r2SCAN meta-GGA predicts that V5RuGe2 in P-4m2 (-2.4% uniaxial strain along [100], other dimensions held) has a mean density of states in a window of roughly ±0.2 eV centred on E_F of 0.508 states/eV per atom, a ΔE vs. the undeformed cell of 9.861 meV per atom and a uniaxial tensile stress (negative in compression) of -10.34 GPa.

HSE06 hybrid DFT gives MnCrV4 in P4/mmm ((100) plane strained biaxially by -1.2%) a mean density of states in a window of roughly ±0.2 eV centred on E_F of 0.525 states/eV per atom.

DFT (PBEsol) predicts that NbTa3C4 in Fmm2 has a mean density of states in a window of roughly ±0.2 eV centred on E_F of 0.813 states/eV per atom.

DD-PBE0 predicts that SeO3 in Cmcm (external pressure of 4 GPa) has a computed minimum direct energy gap of 5.460 eV.

PBEsol+U+SOC predicts that C4H12CuN2O4 in P21/c (external pressure of 2 GPa) (remark: doubtful) has an electron band mass of 4.58 m_e.

r2SCAN meta-GGA gives Sc2Mg3O6 in R3m an electron band mass of 0.78 m_e.

SCAN gives AlCuSe2 in P42/m an electron band mass of 0.52 m_e.

DFT (PBEsol) gives TiSc3O in Pm-3m (remark: not the ground state) a lowest Γ-point phonon frequency excluding acoustic modes (imaginary reported as negative) of 185.4 cm-1.